* Nb4AlGeC2 (space group P-6m2): rSCAN (remark: doubtful: it includes the strain energy of another functional's geometry) formation energy per atom -0.64 eV per atom